monoclinic hafnia, oxygen vacancy paired with a substitutional barium impurity at the hafnium site, charge 0, on the O site with 3 Hf at 2.04 to 2.14 Å; r2SCAN (remark: such values missed their lab check); defect-induced change in the 1s binding energy of one oxygen atom 3.0 Å from the center of the defect (initial-state model, relative to the perfect crystal): 0.10 eV; defect-induced change in the 1s binding energy of one oxygen atom 3.1 Å from the center of the defect (initial-state model, relative to the perfect crystal): 0.16 eV; defect-induced change in the 1s binding energy of one oxygen atom 3.4 Å from the center of the defect (initial-state model, relative to the perfect crystal): -0.54 eV; defect-induced change in the 1s binding energy of one oxygen atom 3.5 Å from the center of the defect (initial-state model, relative to the perfect crystal): -0.62 eV; defect-induced change in the 1s binding energy of one oxygen atom 3.7 Å from the center of the defect (initial-state model, relative to the perfect crystal): -0.01 eV; defect-induced change in the 1s binding energy of one oxygen atom 3.8 Å from the center of the defect (initial-state model, relative to the perfect crystal): 0.13 eV
cubic yttria in No. 206, oxygen vacancy paired with a substitutional hafnium impurity at the yttrium site, charge -1, on the Y site with 6 O at 2.25 to 2.33 Å; r2SCAN (remark: such values missed their lab check); defect-induced change in the 1s binding energy of one oxygen atom 2.2 Å from the center of the defect (initial-state model, relative to the perfect crystal): 0.10 eV; defect-induced change in the 1s binding energy of one oxygen atom 2.3 Å from the center of the defect (initial-state model, relative to the perfect crystal): -0.16 eV; defect-induced change in the 1s binding energy of one oxygen atom 2.4 Å from the center of the defect (initial-state model, relative to the perfect crystal): -0.02 eV; defect-induced change in the 1s binding energy of one oxygen atom 2.6 Å from the center of the defect (initial-state model, relative to the perfect crystal): 0.07 eV; defect-induced change in the 1s binding energy of one oxygen atom 3.1 Å from the center of the defect (initial-state model, relative to the perfect crystal): -0.09 eV; defect-induced change in the 1s binding energy of one oxygen atom 3.4 Å from the center of the defect (initial-state model, relative to the perfect crystal): -0.11 eV